Task: estimate the r2SCAN+rVV10 with independent particles and r2SCAN+rVV10's gap, at 1550 nm result for Cs2CdGe4 [Imm2] (gap: own, wavelength: 1550, thickness: 500).
Answer: index of refraction at λ = 1550 nm (if hν is below the direct bandgap) 2.90 and optical birefringence at λ = 1550 nm (provided ħω is below the direct bandgap) 0.766